Calculated properties

rutile TiO₂ in P4₂/mnm, interstitial silver (Agᵢ); DD-RSH-CAM; nearest-neighbour Ag–O distance, charge state +3 1.89 Å; nearest-neighbour Ag–O distance, charge state +1 2.10 Å
Si₂ON₂ in Cmc2₁, silver dopant on a silicon site (Ag_Si); HSE06; nearest-neighbour Ag–O distance, charge state +1 1.92 Å; Δr(Ag) from the lattice site, q = +1 0.58 Å; nearest-neighbour Ag–O distance, charge state 0 1.93 Å; Δr(Ag) from the lattice site, q = 0 0.48 Å; nearest-neighbour Ag–O distance, charge state -1 1.93 Å; Δr(Ag) from the lattice site, q = -1 0.49 Å
polar orthorhombic ZrO₂, interstitial silver (Agᵢ); r²SCAN; nearest-neighbour Ag–O distance, charge state +3 1.95 Å; nearest-neighbour Ag–O distance, charge state -1 2.27 Å
bixbyite In2O3 in Ia-3, Ag on In's site, on the 24d site with 6 O neighbours at a mean 2.19 Å; DD-RSH-CAM; nearest-neighbour Ag–O distance, charge state -1 2.12 Å; Δr(Ag) from the lattice site, q = -1 0.13 Å
rutile SnO2 in P42/mnm, interstitial Ag; HSE06; nearest-neighbour Ag–O distance, charge state +3 1.90 Å; nearest-neighbour Ag–O distance, charge state +2 2.00 Å; nearest-neighbour Ag–O distance, charge state +1 2.18 Å
GaInZnO₄ in R3m, silver dopant on a gallium site (Ag_Ga); r²SCAN; nearest-neighbour Ag–O distance, charge state 0 1.98 Å; Δr(Ag) from the lattice site, q = 0 0.02 Å; nearest-neighbour Ag–O distance, charge state -1 2.09 Å; Δr(Ag) from the lattice site, q = -1 0.04 Å
α-Al₂O₃, interstitial silver (Agᵢ); r²SCAN; nearest-neighbour Ag–O distance, charge state -1 2.20 Å
inverse spinel SnZn₂O₄ in P4₁22, silver dopant on a tin site (Ag_Sn); HSE06; nearest-neighbour Ag–O distance, charge state +1 1.98 Å; Δr(Ag) from the lattice site, q = +1 0.05 Å; nearest-neighbour Ag–O distance, charge state 0 1.99 Å; Δr(Ag) from the lattice site, q = 0 0.04 Å; nearest-neighbour Ag–O distance, charge state -1 2.12 Å; Δr(Ag) from the lattice site, q = -1 0.00 Å
alpha-quartz SiO₂, interstitial silver (Agᵢ); DD-RSH-CAM; nearest-neighbour Ag–O distance, charge state +2 2.04 Å; nearest-neighbour Ag–O distance, charge state +1 2.28 Å; nearest-neighbour Ag–Si distance, charge state -1 2.38 Å
orthorhombic ZrPbO₃, silver dopant on a lead site (Ag_Pb), Wyckoff letter h, multiplicity 4, 8-fold coordinated by O, mean bond length 2.73 Å; HSE06; nearest-neighbour Ag–O distance, charge state +1 1.97 Å; Δr(Ag) from the lattice site, q = +1 1.34 Å; nearest-neighbour Ag–O distance, charge state -1 2.46 Å; Δr(Ag) from the lattice site, q = -1 0.11 Å; nearest-neighbour Ag–O distance, charge state -3 2.98 Å; Δr(Ag) from the lattice site, q = -3 0.83 Å
zincite (ZnO), interstitial silver (Agᵢ); DD-RSH-CAM; nearest-neighbour Ag–O distance, charge state +2 2.10 Å; nearest-neighbour Ag–O distance, charge state +1 2.13 Å
o-HfO₂ in Pca2₁, silver dopant on a hafnium site (Ag_Hf); HSE06; nearest-neighbour Ag–O distance, charge state -2 2.08 Å; Δr(Ag) from the lattice site, q = -2 0.18 Å; nearest-neighbour Ag–O distance, charge state -3 2.18 Å; Δr(Ag) from the lattice site, q = -3 0.10 Å